the Ti0.9B0.1O1.95/4H-SiC interface was studied in r2SCAN (remark: a learned potential made the glass), where its insulator density equals 2.812 g/cm³ and its insulator's optical permittivity equals 3.910.
CuYBaSe3 (space group Cmcm, No. 63) was studied in GW (G0W0@r2SCAN), where its calculated least direct gap equals 2.40 eV, its calculated band gap with spin-orbit coupling equals 2.08 eV and its calculated least direct gap with spin-orbit coupling equals 2.36 eV.
Within r2SCAN with HSE06 band edges, Nb at the Zr position in reidite (ZrSiO4) (under the most favorable growth conditions for the defect) is found to have a formation energy with Fermi level at valence band top (charge +1) of -2.79 eV, a formation energy with Fermi level at valence band top (charge 0) of 0.68 eV and a formation energy with Fermi level at valence band top (charge -1) of 5.86 eV.
IrAg2Cl2F4 (space group P-1, No. 2) was studied in r2SCAN, where its sizes of spin moments (with spin-orbit coupling, Ir) equals 0.34 μB.